First-principles data

At the PBEsol level, Al2Cr3B2 (Cmmm, orthorhombic) (under biaxial strain of +1% in the (001) plane) (remark: not the ground state) shows a density of states within about 0.2 eV of the Fermi energy of 0.662 states/eV per atom, a spin polarization P close to the Fermi level of -13.25 %, a largest atomic spin magnetic moment of 2.094 Bohr magnetons, a strain energy per atom of 2.547 meV/atom and an avg. in-plane stress (+ = tension) of 3.904 GPa.
At the PBEsol level, PtNb2Zr (Ama2, orthorhombic) (external pressure of 6 GPa) shows a density of states within about 0.2 eV of the Fermi energy of 0.666 states/eV per atom.
According to rev-vdW-DF2, WNi4 (I4/m) has a density of states within about 0.2 eV of the Fermi energy of 0.927 states/eV per atom.
At the HSE06 level, In2Sr6O (Fm-3m, cubic) (+0.5% [111] uniaxial strain) shows a density of states within about 0.2 eV of the Fermi energy of 1.009 states/eV per atom, a strain energy per atom of 0.134 meV/atom and an axial stress under uniaxial loading (tensile positive) of 0.264 GPa.
At the r2SCAN level, Ti5N4 (R-3m, rhombohedral) shows a density of states within about 0.2 eV of the Fermi energy of 0.636 states/eV per atom.
At the OFR2 level, Pt4Cu3Al (I4/mmm) (+1% biaxial strain in the (001) plane) shows a density of states within about 0.2 eV of the Fermi energy of 0.371 states/eV per atom.
According to rSCAN, VSi2 (Fm-3m, cubic) has a density of states within about 0.2 eV of the Fermi energy of 0.699 states/eV per atom, a mean Fermi speed of 5.484 10⁵ m/s, a spin polarization P close to the Fermi level of 43.79 % and a largest atomic spin magnetic moment of 1.992 Bohr magnetons.
At the PBEsol level, Sr2Ir (Fm-3m) shows a density of states within about 0.2 eV of the Fermi energy of 0.876 states/eV per atom and a mean Fermi speed of 3.631 10⁵ m/s.